{"compound": "reaction Ru(C6H6)(tmm)* → Ru(cyclo[CCHCHCHCHCH])(tmm)* + H* on Ru(0001) precovered with 7.5 NH per nm²", "system": "1.59 nm² cell, tmm: trimethylenemethane", "method": "r2SCAN+rVV10//rev-vdW-DF2", "remark": "the same calculation in rev-vdW-DF2 missed its lab check on clean surfaces' barriers; the layer has a lower arrangement that the search missed; the barrier may be too high, as the path starts above the reactants' lowest state; any barrier to entering the layer is left out", "transition-state energy relative to the gas-phase reactant [eV]": -0.62}
{"compound": "reaction Ir(MeCp)(chd)* → Ir(cyclo[C(CH2)CHCHCHCH])(chd)* + H* on Ir(211) precovered with 5.5 H per nm²", "system": "1.82 nm² cell, chd: 1,3-cyclohexadiene", "method": "rev-vdW-DF2", "remark": "this method missed its lab check on clean surfaces' barriers", "transition-state energy relative to the gas-phase reactant [eV]": -2.98}
{"compound": "NH3* → NH2* + H* on Mo(321) already carrying 2.7 × 10¹⁴ CH2CHCH2/cm²", "system": "1.11 nm² cell", "method": "r2SCAN+rVV10//rev-vdW-DF2", "remark": "the same calculation in rev-vdW-DF2 missed its lab check on clean surfaces' barriers; any barrier to entering the layer is left out", "transition-state energy relative to the gas-phase reactant [eV]": -0.32}
{"compound": "reaction Cu(hfac)(cod)* → Cu(cyclo[CCH2CH2CHCHCH2CH2CH])(hfac)* + H* on Al-terminated θ-CuAl2(001) precovered with 1.6 hfac per nm²", "system": "1.83 nm² cell, cod: 1,5-cyclooctadiene, hfac: hexafluoroacetylacetonate", "method": "RPBE//rev-vdW-DF2", "remark": "the barrier may be far too high, as the path may not begin at the reactant's lowest pose; the surface itself rearranges; the layer rearranges into a higher form than its reference, and a lower one may exist", "transition-state energy relative to the gas-phase reactant [eV]": 2.62}
{"compound": "Si2H6* dissociation into SiH3SiH2* and H* on Si-terminated TaSi2(10-12) with 7.9 preadsorbed Br atoms per nm²", "system": "1.53 nm² cell", "method": "rev-vdW-DF2", "remark": "this method missed its lab check on clean surfaces' barriers; the layer has a lower arrangement that the search missed; the saddle has no imaginary mode on a rigid slab; the surface itself rearranges; the layer rearranges into a higher form than its reference, and a lower one may exist; may include a further rebuilding of the surface; DFT didn't follow the whole path", "transition-state energy relative to the gas-phase reactant [eV]": 0.73}
{"compound": "splitting of surface-bound AlH(CH3)2 into surface-bound Al(CH3)2 and H on the Al/Ir-terminated (110) face of IrAl already carrying 15.6 adsorbed iridium atoms per square nanometer", "system": "1.02 nm² cell", "method": "r2SCAN+rVV10//rev-vdW-DF2", "remark": "the same calculation in rev-vdW-DF2 missed its lab check on clean surfaces' barriers", "transition-state energy relative to the gas-phase reactant [eV]": -3.26}
{"compound": "SiHCl3* dissociation into SiCl3* and H* on Si-terminated NbSi2(10-12) with 16.3 preadsorbed F atoms per nm²", "system": "1.53 nm² cell", "method": "optB88-vdW//rev-vdW-DF2", "remark": "the same calculation in rev-vdW-DF2 missed its lab check on clean surfaces' barriers; the layer has a lower arrangement that the search missed; the barrier may be too high, as the path starts above the reactants' lowest state; the surface itself rearranges; the layer rearranges into a higher form than its reference, and a lower one may exist; may include a further rebuilding of the surface", "transition-state energy relative to the gas-phase reactant [eV]": 3.14}
{"compound": "the reaction Rh(EtCp)(cod)* → Rh(EtCp)* + cod* on Rh(211) precovered with 11.2 H per nm²", "system": "1.78 nm² cell, cod: 1,5-cyclooctadiene", "method": "r2SCAN+rVV10//rev-vdW-DF2", "remark": "the same calculation in rev-vdW-DF2 missed its lab check on clean surfaces' barriers; the barrier may be too high, as the path starts above the reactants' lowest state; a lower path, on which other bonds change too, may exist; DFT didn't follow the whole path; the slab's lower magnetic state isn't used", "transition-state energy relative to the gas-phase reactant [eV]": -1.49}
{"compound": "surface step H2* → 2 H* over the Si-terminated (112) facet of the tetragonal polymorph of WSi2 carrying 9.6 N per nm²", "system": "1.24 nm² cell", "method": "r2SCAN+rVV10//rev-vdW-DF2", "remark": "the same calculation in rev-vdW-DF2 missed its lab check on clean surfaces' barriers; the layer has a lower arrangement that the search missed; the surface itself rearranges; counts from the reactant's rearranged layer; the top may be too high, as its layer is in a higher form than the reactant's; may include a further rebuilding of the surface", "transition-state energy relative to the gas-phase reactant [eV]": 1.10, "ETS(covered) − ETS(clean), both relative to the gas phase [eV]": 0.55}
{"compound": "O loss from CO2* to give CO* and O* on the Si-terminated (112) facet of tetragonal-phase MoSi2 already covered by 7.3 O adatoms per nm²", "system": "1.24 nm² cell", "method": "rev-vdW-DF2", "remark": "this method missed its lab check on clean surfaces' barriers; the layer has a lower arrangement that the search missed; the surface itself rearranges; counts from the reactant's rearranged layer; the top may be too high, as its layer is in a higher form than the reactant's; may include a further rebuilding of the surface; any barrier to entering the layer is left out; only an estimate, as no saddle converged", "transition-state energy relative to the gas-phase reactant [eV]": 0.16}
{"compound": "reaction Ru(C6H6)(chd)* → Ru(cyclo[CCHCHCHCHCH])(chd)* + H* on Al-terminated RuAl(100) precovered with 16.1 H per nm²", "system": "1.61 nm² cell, chd: 1,3-cyclohexadiene", "method": "rev-vdW-DF2", "remark": "this method missed its lab check on clean surfaces' barriers; the barrier may be too high, as the path starts above the reactants' lowest state; any barrier to entering the layer is left out", "transition-state energy relative to the gas-phase reactant [eV]": -0.23}
{"compound": "surface reaction Si2H6* → SiH3SiH2* + H* on NiSi (111), Ni/Si-terminated, carrying 1.9 EtCp per nm² beforehand", "system": "1.54 nm² cell", "method": "r2SCAN+rVV10//rev-vdW-DF2", "remark": "the same calculation in rev-vdW-DF2 missed its lab check on clean surfaces' barriers; any barrier to entering the layer is left out; the top lies below the separated reactants or products", "transition-state energy relative to the gas-phase reactant [eV]": -0.51}